crystal  symmetry  system  functional  result
MnPSe3  R-3  +1.5% shear strain between [11-20] and [1-100]  rev-vdW-DF2  mean distance to the nearest neighbour 2.316 Å; shortest distance from P to its first shell of neighbours 2.223 Å; longest distance from P to its first shell of neighbours 2.236 Å
trigonal Ir<sub>2</sub>Ni  P-3m1, trigonal  fixed Co<sub>2</sub>Ni cell  DFT (r2SCAN)  mean distance to the nearest neighbour 2.410 Å; mean distance from the Ir site to its 12 nearest neighbours 2.482 Å